First-principles data

Within LAK on r²SCAN geometries, an H atom (neighbours Ga at 1.58 Å (which has 3 O), In at 2.23 Å (4 O); nearest O at 2.29 and 2.47 Å) at an O vacancy with one H 3.0 Å away (charge 0; as H on metal; the missing O was bonded to 2 In, 1 Ga and 1 Zn; the metals nearest to the vacant site are In at 2.0 Å, In at 2.1 Å, In at 2.5 Å, Zn at 2.6 Å and Ga at 3.2 Å) in amorphous indium gallium zinc oxide with an atomic ratio of In:Ga:Zn = 3:1:1 (remark: not checked against measurements; a learned potential made the glass; this form is never the stable one in HSE06) is found to have an A_iso(¹H) of 45.3 MHz, a smallest-magnitude eigenvalue of the ¹H hyperfine matrix of 43.6 MHz, a principal hyperfine parameter Aii of ¹H (second largest in magnitude) of 45.2 MHz and a largest-magnitude eigenvalue of the ¹H hyperfine matrix of 47.2 MHz.
Within HSE06 on r²SCAN geometries, an H atom (neighbours Ga at 1.56 Å (which has 3 O); nearest O at 2.73 and 2.87 Å) at an O vacancy holding one H (charge 0; as H on metal; the missing O was bonded to 1 In and 2 Ga; nearest metals Ga at 1.8 Å, Ga at 2.3 Å, Ga at 3.1 Å, In at 3.4 Å and Ga at 3.5 Å) in amorphous indium gallium zinc oxide with an atomic ratio of In:Ga:Zn = 1:2:1 (remark: not checked against measurements; a learned potential made the glass; this form is never the stable one in HSE06) is found to have an A_iso(¹H) of 10.3 MHz, a smallest-magnitude eigenvalue of the ¹H hyperfine matrix of 7.6 MHz, a principal hyperfine parameter Aii of ¹H (second largest in magnitude) of 7.9 MHz and a largest-magnitude eigenvalue of the ¹H hyperfine matrix of 15.3 MHz.
An H atom (neighbours Zn at 1.76 Å (which has 4 O), In at 1.86 Å (4 O), In at 2.38 Å (5 O); nearest O at 2.43 and 2.46 Å) at an O vacancy with one H 2.7 Å away (charge 0; as H on metal; the missing O was bonded to 1 In and 3 Zn; the metals nearest to the vacant site are Zn at 1.8 Å, Zn at 1.9 Å, Zn at 1.9 Å, In at 2.6 Å and In at 2.9 Å) in amorphous oxide of In and Zn in the atomic ratio 1:2 was studied in HSE06 on r²SCAN geometries (remark: not checked against measurements; a learned potential made the glass; it may ionize in a larger cell; this form is never the stable one in HSE06), where its A_iso(¹H) equals 33.1 MHz, its smallest-magnitude eigenvalue of the ¹H hyperfine matrix equals 31.4 MHz, its principal hyperfine parameter Aii of ¹H (second largest in magnitude) equals 31.5 MHz and its largest-magnitude eigenvalue of the ¹H hyperfine matrix equals 36.3 MHz.
An H atom (neighbours In at 1.90 Å (which has 5 O), In at 2.06 Å (5 O); nearest O at 2.60 and 2.72 Å) at an O vacancy holding one H (charge 0; as H on metal; the missing O was bonded to 1 In and 2 Zn; nearest metals Zn at 1.9 Å, In at 2.2 Å, Zn at 2.2 Å, In at 2.8 Å and Zn at 3.1 Å) in amorphous In-Ga-Zn oxide (In:Ga:Zn = 2:1:3) was studied in r2SCAN (remark: not checked against measurements; a learned potential made the glass; it may ionize in a larger cell; this form is never the stable one in HSE06), where its A_iso(¹H) equals 90.6 MHz, its smallest-magnitude eigenvalue of the ¹H hyperfine matrix equals 87.0 MHz, its principal hyperfine parameter Aii of ¹H (second largest in magnitude) equals 87.4 MHz and its largest-magnitude eigenvalue of the ¹H hyperfine matrix equals 97.6 MHz.
An H atom (neighbours Ga at 1.69 Å (which has 4 O), In at 1.91 Å (3 O); nearest O at 2.60 and 2.64 Å) at an O vacancy holding one H (charge 0; as H on metal; the missing O was bonded to 2 In and 1 Zn; nearest metals Zn at 1.9 Å, In at 1.9 Å, In at 2.9 Å, In at 2.9 Å and Ga at 3.2 Å) in amorphous indium gallium zinc oxide with an atomic ratio of In:Ga:Zn = 4:2:3 was studied in LAK on r²SCAN geometries (remark: not checked against measurements; a learned potential made the glass; this form is never the stable one in HSE06), where its A_iso(¹H) equals 136 MHz, its smallest-magnitude eigenvalue of the ¹H hyperfine matrix equals 130 MHz, its principal hyperfine parameter Aii of ¹H (second largest in magnitude) equals 132 MHz and its largest-magnitude eigenvalue of the ¹H hyperfine matrix equals 145 MHz.
Within HSE06 on r²SCAN geometries, an H atom (neighbours Ga at 1.56 Å (which has 3 O), Zn at 1.98 Å (4 O); nearest O at 2.17 and 2.59 Å) at an O vacancy holding one H (charge 0; as H on metal; the missing O was bonded to 1 In, 2 Ga and 1 Zn; nearest metals Zn at 1.7 Å, Ga at 1.9 Å, Ga at 2.3 Å, In at 2.7 Å and Ga at 3.2 Å) in amorphous indium gallium zinc oxide with an atomic ratio of In:Ga:Zn = 1:3:6 (remark: not checked against measurements; a learned potential made the glass; it may ionize in a larger cell; this form is never the stable one in HSE06) is found to have an A_iso(¹H) of 9.7 MHz, a smallest-magnitude eigenvalue of the ¹H hyperfine matrix of 7.9 MHz, a principal hyperfine parameter Aii of ¹H (second largest in magnitude) of 9.3 MHz and a largest-magnitude eigenvalue of the ¹H hyperfine matrix of 12.0 MHz.
An H atom (neighbours Zn at 1.64 Å (which has 3 O), Zn at 1.80 Å (3 O); nearest O at 2.85 and 2.92 Å) at an O vacancy holding one H (charge 0; as H on metal; the missing O was bonded to 1 In and 3 Zn; nearest metals Zn at 1.8 Å, Zn at 2.3 Å, Zn at 2.3 Å, In at 3.1 Å and Zn at 3.6 Å) in amorphous indium gallium zinc oxide with an atomic ratio of In:Ga:Zn = 2:1:2 was studied in LAK on r²SCAN geometries (remark: not checked against measurements; a learned potential made the glass; this form is never the stable one in HSE06), where its A_iso(¹H) equals 76.3 MHz, its smallest-magnitude eigenvalue of the ¹H hyperfine matrix equals 73.0 MHz, its principal hyperfine parameter Aii of ¹H (second largest in magnitude) equals 73.9 MHz and its largest-magnitude eigenvalue of the ¹H hyperfine matrix equals 81.9 MHz.
An H atom (neighbours Ga at 1.53 Å (which has 3 O); nearest O at 2.33 and 2.36 Å) at an O vacancy holding one H (charge 0; as H on metal; the missing O was bonded to 2 In and 2 Ga; nearest metals Ga at 2.0 Å, In at 2.1 Å, Ga at 2.2 Å, In at 2.2 Å and Zn at 3.4 Å) in amorphous indium gallium zinc oxide with an atomic ratio of In:Ga:Zn = 2:3:1 was studied in LAK on r²SCAN geometries (remark: not checked against measurements; a learned potential made the glass; it may ionize in a larger cell; this form is never the stable one in HSE06), where its A_iso(¹H) equals 65 MHz, its smallest-magnitude eigenvalue of the ¹H hyperfine matrix equals 62.0 MHz, its principal hyperfine parameter Aii of ¹H (second largest in magnitude) equals 63.9 MHz and its largest-magnitude eigenvalue of the ¹H hyperfine matrix equals 69.2 MHz.
An H atom (neighbours In at 1.68 Å (which has 3 O); nearest O at 2.36 and 2.58 Å) at an O vacancy with one H 2.4 Å away (charge 0; as H on metal; the missing O was bonded to 2 In and 1 Zn; the metals nearest to the vacant site are In at 1.9 Å, In at 2.3 Å, Zn at 2.4 Å, In at 3.2 Å and Zn at 3.3 Å) in low-density a-InGaZnO4 model with ρ = 5.53 g·cm⁻³ was studied in r2SCAN (remark: not checked against measurements; a learned potential made the glass; this form is never the stable one in HSE06), where its A_iso(¹H) equals 74.8 MHz, its smallest-magnitude eigenvalue of the ¹H hyperfine matrix equals 73.5 MHz, its principal hyperfine parameter Aii of ¹H (second largest in magnitude) equals 73.6 MHz and its largest-magnitude eigenvalue of the ¹H hyperfine matrix equals 77.3 MHz.